Calculated properties

Formula	Space group	Case	Functional	Cell volume per atom [Å3/atom]
CrWB8	P2/m, monoclinic	1/1 SL	r2SCAN	8.0